{"formula": "PdSb4", "sg": "Ccce", "xc": "GGA-PBEsol", "cell volume per atom [Å^3/atom]": 25}
{"formula": "LuGaAl2O6 (lutetium gallium aluminum oxide)", "sg": "R3", "xc": "GGA-PBE", "cell volume per atom [Å^3/atom]": 10}
{"formula": "ordered In0.25Ga0.75Se", "sg": "P3m1", "xc": "PBE+D3(BJ)", "hole conductivity effective mass (directional harmonic mean) [m_e]": 0.188}
{"formula": "AlP", "sg": "R-3m", "xc": "LDA", "effective mass of electrons [m_e]": 0.21}
{"formula": "cubic LaAlO3", "sg": "Pm-3m", "case": "-0.8% biaxial strain in the (001) plane", "xc": "HSE06@PBE", "theoretical band gap Eg [eV]": 5.1, "expt.": "unstrained LaAlO3 (perovskite): band gap = 5.6 eV (d-state bandgap)"}
{"formula": "ordered Sn0.4Si0.6", "sg": "Cm", "case": "-1% biaxial strain in the (001) plane", "xc": "SevenNet-0 (machine-learned potential)", "lowest zone-center optical phonon frequency (negative if imaginary) [1/cm]": 49.20}
{"formula": "BiSb3Se2Te4", "sg": "R3m", "xc": "LDA", "cell volume per atom [Å^3/atom]": 30}
{"formula": "Cu-Al compound CuAl5", "sg": "Pmmn", "case": "at 1.5 GPa", "xc": "r²SCAN", "d_max from Cu to its first coordination shell [Å]": 2.821, "(V − V0)/V0 [%]": -1.466}
{"formula": "YPbPSe", "sg": "P4/mmm", "xc": "LDA", "theoretical band gap Eg [eV]": 0.0}
{"formula": "MgB2H8", "case": "freestanding sheet", "xc": "r²SCAN", "remark": "without LO-TO splitting", "maximum zone-center phonon frequency (no LO-TO splitting) [1/cm]": 2637}
{"formula": "La2ScFeO6 (lanthanum scandium iron oxide)", "sg": "P4/mmm", "xc": "GGA-PBEsol", "D(E) averaged from about 0.2 eV below to about 0.2 eV above EF [states/eV per atom]": 0.397}
{"formula": "GeSi2O6", "sg": "C2", "case": "-0.75% uniaxial strain along [001]", "xc": "GGA-PBE", "ΔE vs. the undeformed cell [meV per atom]": 0.286, "uniaxial stress (+ tensile, − compressive) [GPa]": -0.648}
{"formula": "ordered W0.5Mo0.5O3", "sg": "P4mm", "case": "-0.5% biaxial strain in the (001) plane", "xc": "PBEsol0", "theoretical minimum vertical band gap [eV]": 1.872}
{"formula": "TiTa3Co8", "sg": "P-4m2", "case": "on the lattice of TiMo3Co8", "xc": "GGA-PBE", "D(E) averaged from about 0.4 eV below to about 0.4 eV above EF [states/eV per atom]": 1.343, "near-EF spin polarization [%]": -9.17, "largest local magnetic moment (spin contribution) [μB]": 0.291}
{"formula": "NaCuH2S2", "sg": "Pccm", "xc": "r²SCAN", "cell volume per atom [Å^3/atom]": 16}
{"formula": "MgRuP2 (magnesium ruthenium phosphide)", "sg": "R3m", "xc": "PET-OMAD-S (machine-learned potential)", "cell volume per atom [Å^3/atom]": 20}